First-principles data

* zinc ruthenium osmium fluoride (Zn₃RuOs₂F₁₈) [P3, No. 143]: SOGGA net magnetization 0.25 μ_B/atom
* EuCuGa3 [I4mm]: PBEsol (remark: not the ground state) net magnetization 1.36 μ_B/atom
* indium manganese vanadium fluoride (InMnVF₆) [P312, No. 149], (112̄0) face, film thickness 11.0 Å: PBEsol+U net magnetization 0.78 μ_B/atom
* intermetallic Fe₂IrRh₆ [C2/m, No. 12]: r²SCAN net magnetization 0.76 μ_B/atom
* intermetallic MnCo [P3̄m1, No. 164], (101̄0) face, film thickness 10.6 Å: PBEsol (remark: doubtful) net magnetization 0.61 μ_B/atom
* EuHBr [P4/nmm, No. 129]: HISS net magnetization 2.33 μ_B/atom
* intermetallic MoCo₂Al [Fm3̄m, No. 225], (110) face, film thickness 6.2 Å: HSE06 net magnetization 0.92 μ_B/atom
* intermetallic Rh₄Ni [R3̄m, No. 166]: PBEsol net magnetization 0.14 μ_B/atom
* intermetallic Hf₄MnFe₃ [P4/mmm, No. 123]: PBEsol+SOC net magnetization 0.00 μ_B/atom
* intermetallic Ti₃VCo₄ [P4/mmm, No. 123], (110) face, film thickness 6.2 Å: PBEsol net magnetization 0.07 μ_B/atom
* chromium silicide (CrSi₂) [Fddd, No. 70], (010) face, film thickness 9.5 Å: LDA net magnetization 0.23 μ_B/atom
* intermetallic Fe₁₂GaSn [P2/m, No. 10]: PBEsol net magnetization 1.88 μ_B/atom
* intermetallic Co₂Pt₂Ni₇ [C2/m, No. 12], (110) face, film thickness 9.7 Å: r²SCAN net magnetization 0.94 μ_B/atom
* Heusler Zr₂TiAl, (110) face, film thickness 4.8 Å: PBEsol net magnetization 0.00 μ_B/atom
* MnCo2Ga3 [P4/mmm], (110) surface, 3.9 Å film: HSEsol net magnetization 1.24 μ_B/atom
* lithium uranium bromide (Li₂UBr₆) [C2/m, No. 12], (110) face, film thickness 11.4 Å: TASK net magnetization 0.22 μ_B/atom
* Mn3N2 [R-3c]: LDA net magnetization 0.99 μ_B/atom
* TiPd3Zn2 [P4/mmm]: HSE03 net magnetization 0.14 μ_B/atom
* cobalt silicide (Co₅Si) [P4/mmm, No. 123], (101) face, film thickness 5.0 Å: r²SCAN net magnetization 1.43 μ_B/atom
* TiBr₂I [Cmcm, No. 63]: N12 (remark: doubtful: the cell's symmetry or starting geometry may have kept it from a lower structure) net magnetization 0.04 μ_B/atom
* Ca4FeO5 [I4/m], (001) surface, 9.4 Å film: HISS net magnetization 0.40 μ_B/atom
* CrSeBr [P3m1, No. 156], atomically thin sheet, 3 layers thick: LDA net magnetization 1.00 μ_B/atom
* LiOsF6 [R-3], (10-10) surface, 4.6 Å film: HSE06 net magnetization 0.38 μ_B/atom
* sodium thallium chromium chloride (NaTl₂CrCl₆) [P3̄m1, No. 164], (112̄0) face, film thickness 13.8 Å: TASK net magnetization 0.30 μ_B/atom
* Ca2CrNbO6 [P21/c], (010) surface, 5.5 Å film: HSE12 (remark: not the ground state) net magnetization 0.30 μ_B/atom
* hafnium copper telluride (Hf₆CuTe₂), slab model of the (101̄0) surface, thickness ≈ 13 Å, indices referred to the ordered cell, Zr substituted for the outermost Hf: HSE06 net magnetization 0.22 μ_B/atom
* manganese mercury selenide (MnHgSe₂) [R3̄m, No. 166], (112̄0) face, film thickness 8.4 Å: HSE06 net magnetization 0.75 μ_B/atom
* americium phosphide (AmP) [Fm3̄m, No. 225], (001) face, film thickness 14.0 Å: r²SCAN net magnetization 3.00 μ_B/atom
* intermetallic Fe₂Ru₄InGa [P4/mmm, No. 123]: r²SCAN net magnetization 0.84 μ_B/atom
* PuOCl [P4/nmm, No. 129], (100) face, film thickness 9.8 Å: PBEsol net magnetization 1.67 μ_B/atom
* MnCu3Al6 [P3m1], (11-20) surface, 4.1 Å film: PBEsol net magnetization 0.36 μ_B/atom
* V₄SbSe₈ [F4̄3m, No. 216], (001) face, film thickness 15.3 Å: HISS net magnetization 0.60 μ_B/atom